Simulation summary

r2SCAN+rVV10 gives SrSn2S4 [#62] a C44 of 13.9 GPa, a C55 of 16.6 GPa and a C66 of 10.3 GPa. r²SCAN gives Mg2Ir3Al9 [#63] a C44 of 51.4 GPa, a C55 of 3.3 GPa and a C66 of 24.2 GPa.